DFT results

crystal  space group  case  method  result
Li2MnSnS4  Pc  Sn-119 Mossbauer data  DFT (r2SCAN)  δIS (Sn, rel. to CaSnO3 or SnO2) 1.31 mm/s; nuclear quadrupole splitting of Sn -0.07 mm/s; main component Vzz of the EFG tensor at Sn 0.84 ×10²¹ V/m²; Sn quadrupolar asymmetry parameter ηQ 0.59
Zr4InSnC2  P-6m2  119Sn Mössbauer spectrum  DFT (r2SCAN)  δIS (Sn, rel. to CaSnO3 or SnO2) 2.09 mm/s; nuclear quadrupole splitting of Sn 2.68 mm/s; main component Vzz of the EFG tensor at Sn -32.3 ×10²¹ V/m²; Sn quadrupolar asymmetry parameter ηQ 0.00
inverse spinel Zn2SnO4  Imma  Sn-119 Mossbauer data  DFT (r2SCAN)  δIS (Sn, rel. to CaSnO3 or SnO2) 0.26 mm/s; nuclear quadrupole splitting of Sn 0.78 mm/s; main component Vzz of the EFG tensor at Sn -8.66 ×10²¹ V/m²; Sn quadrupolar asymmetry parameter ηQ 0.76
Na3Li4Sn2  P-3m1  Sn-119 Mossbauer data  DFT (r2SCAN)  δIS (Sn, rel. to CaSnO3 or SnO2) 1.90 mm/s; nuclear quadrupole splitting of Sn 0.05 mm/s; main component Vzz of the EFG tensor at Sn -0.60 ×10²¹ V/m²; Sn quadrupolar asymmetry parameter ηQ 0.00
Zr5Ga2Sn2  Cmce  Sn-119 Mossbauer data  DFT (r2SCAN)  δIS (Sn, rel. to CaSnO3 or SnO2) 1.86 mm/s; nuclear quadrupole splitting of Sn -1.14 mm/s; main component Vzz of the EFG tensor at Sn 13.6 ×10²¹ V/m²; Sn quadrupolar asymmetry parameter ηQ 0.23
In6Ga3Sn  R32  Sn-119 Mossbauer data  DFT (r2SCAN)  δIS (Sn, rel. to CaSnO3 or SnO2) 2.51 mm/s; nuclear quadrupole splitting of Sn -0.38 mm/s; main component Vzz of the EFG tensor at Sn 4.63 ×10²¹ V/m²; Sn quadrupolar asymmetry parameter ηQ 0.00
Ag2SnAsTe4  P2/m  Sn-119 Mossbauer data  r2SCAN+rVV10  δIS (Sn, rel. to CaSnO3 or SnO2) 2.71 mm/s; nuclear quadrupole splitting of Sn -0.07 mm/s; main component Vzz of the EFG tensor at Sn 0.72 ×10²¹ V/m²; Sn quadrupolar asymmetry parameter ηQ 0.87
Au3Sn2Si  C2/c  119Sn Mössbauer spectrum  DFT (r2SCAN)  δIS (Sn, rel. to CaSnO3 or SnO2) 2.35 mm/s; nuclear quadrupole splitting of Sn 1.01 mm/s; main component Vzz of the EFG tensor at Sn -12.1 ×10²¹ V/m²; Sn quadrupolar asymmetry parameter ηQ 0.19
ZrSnO4  Cmmm  Sn-119 Mossbauer data  DFT (r2SCAN)  δIS (Sn, rel. to CaSnO3 or SnO2) 0.07 mm/s; nuclear quadrupole splitting of Sn -0.56 mm/s; main component Vzz of the EFG tensor at Sn 6.03 ×10²¹ V/m²; Sn quadrupolar asymmetry parameter ηQ 0.84
Ca8InSn2  C2/m  119Sn Mössbauer spectrum  DFT (r2SCAN)  δIS (Sn, rel. to CaSnO3 or SnO2) 1.84 mm/s; nuclear quadrupole splitting of Sn 0.30 mm/s; main component Vzz of the EFG tensor at Sn 3.20 ×10²¹ V/m²; Sn quadrupolar asymmetry parameter ηQ 0.97
Ca3Au2Sn2  C2/m  Sn-119 Mossbauer data  DFT (r2SCAN)  δIS (Sn, rel. to CaSnO3 or SnO2) 2.00 mm/s; nuclear quadrupole splitting of Sn -1.08 mm/s; main component Vzz of the EFG tensor at Sn 12.9 ×10²¹ V/m²; Sn quadrupolar asymmetry parameter ηQ 0.18
SrLa2Sn2  P4/mbm  119Sn Mössbauer spectrum  DFT (r2SCAN)  δIS (Sn, rel. to CaSnO3 or SnO2) 1.87 mm/s; nuclear quadrupole splitting of Sn -1.46 mm/s; main component Vzz of the EFG tensor at Sn 17.6 ×10²¹ V/m²; Sn quadrupolar asymmetry parameter ηQ 0.03
Ti5Al2Sn  I4/mmm  Sn-119 Mossbauer data  DFT (r2SCAN)  δIS (Sn, rel. to CaSnO3 or SnO2) 1.48 mm/s; nuclear quadrupole splitting of Sn -0.09 mm/s; main component Vzz of the EFG tensor at Sn 1.03 ×10²¹ V/m²; Sn quadrupolar asymmetry parameter ηQ 0.00
K2USnSe4  P2/m  Sn-119 Mossbauer data  r2SCAN+rVV10  δIS (Sn, rel. to CaSnO3 or SnO2) 3.84 mm/s; nuclear quadrupole splitting of Sn -0.13 mm/s; main component Vzz of the EFG tensor at Sn 1.50 ×10²¹ V/m²; Sn quadrupolar asymmetry parameter ηQ 0.59
TiTa5Sn2  P-4m2  Sn-119 Mossbauer data  DFT (r2SCAN)  δIS (Sn, rel. to CaSnO3 or SnO2) 1.30 mm/s; nuclear quadrupole splitting of Sn 0.03 mm/s; main component Vzz of the EFG tensor at Sn -0.30 ×10²¹ V/m²; Sn quadrupolar asymmetry parameter ηQ 0.97
Y2SnSe  I4_1/amd  Sn-119 Mossbauer data  r2SCAN+rVV10  δIS (Sn, rel. to CaSnO3 or SnO2) 1.91 mm/s; nuclear quadrupole splitting of Sn 0.03 mm/s
NiSnO3  R3c  Sn-119 Mossbauer data  DFT (r2SCAN)  δIS (Sn, rel. to CaSnO3 or SnO2) 0.23 mm/s; nuclear quadrupole splitting of Sn -0.25 mm/s; main component Vzz of the EFG tensor at Sn 2.96 ×10²¹ V/m²; Sn quadrupolar asymmetry parameter ηQ 0.00
V4AlSnC2  P-6m2  Sn-119 Mossbauer data  DFT (r2SCAN)  δIS (Sn, rel. to CaSnO3 or SnO2) 1.87 mm/s; nuclear quadrupole splitting of Sn 2.15 mm/s; main component Vzz of the EFG tensor at Sn -26.0 ×10²¹ V/m²; Sn quadrupolar asymmetry parameter ηQ 0.00
Pd8Al2Sn  Immm  119Sn Mössbauer spectrum  DFT (r2SCAN)  δIS (Sn, rel. to CaSnO3 or SnO2) 1.51 mm/s; nuclear quadrupole splitting of Sn 0.32 mm/s; main component Vzz of the EFG tensor at Sn -3.80 ×10²¹ V/m²; Sn quadrupolar asymmetry parameter ηQ 0.10
CrSnSe3  R-3  119Sn Mössbauer spectrum  r2SCAN+rVV10  δIS (Sn, rel. to CaSnO3 or SnO2) 1.91 mm/s; nuclear quadrupole splitting of Sn 0.86 mm/s; main component Vzz of the EFG tensor at Sn -10.4 ×10²¹ V/m²; Sn quadrupolar asymmetry parameter ηQ 0.00
CaSnSeS  Pmm2  Sn-119 Mossbauer data  r2SCAN+rVV10  δIS (Sn, rel. to CaSnO3 or SnO2) 3.69 mm/s; nuclear quadrupole splitting of Sn -0.13 mm/s; main component Vzz of the EFG tensor at Sn 1.48 ×10²¹ V/m²; Sn quadrupolar asymmetry parameter ηQ 0.40
BaAu2SnSe3S  P1  Sn-119 Mossbauer data  r2SCAN+rVV10  δIS (Sn, rel. to CaSnO3 or SnO2) 1.65 mm/s; nuclear quadrupole splitting of Sn -0.14 mm/s; main component Vzz of the EFG tensor at Sn 1.54 ×10²¹ V/m²; Sn quadrupolar asymmetry parameter ηQ 0.77
Mg2ZnSn2  Ibam  Sn-119 Mossbauer data  DFT (r2SCAN)  δIS (Sn, rel. to CaSnO3 or SnO2) 2.34 mm/s; nuclear quadrupole splitting of Sn 0.45 mm/s; main component Vzz of the EFG tensor at Sn -5.43 ×10²¹ V/m²; Sn quadrupolar asymmetry parameter ηQ 0.09
Ga5Sn2  C2/m  Sn-119 Mossbauer data  DFT (r2SCAN)  δIS (Sn, rel. to CaSnO3 or SnO2) 2.68 mm/s; nuclear quadrupole splitting of Sn -0.54 mm/s; main component Vzz of the EFG tensor at Sn 6.56 ×10²¹ V/m²; Sn quadrupolar asymmetry parameter ηQ 0.05